First-principles data

Formula	Space group	System	Theory	Remark	Result
Rh3Cu6InSn2	C2/m	-	vdW-DF-cx	doubtful: it includes the strain energy of another functional's geometry	ΔE_f -0.18 eV atom⁻¹
antiperovskite Sc3InN	Pm-3m	-1.2% uniaxial strain along [110]	r2SCAN meta-GGA	-	lowest zone-center optical phonon frequency (negative if imaginary) 152.7 cm^-1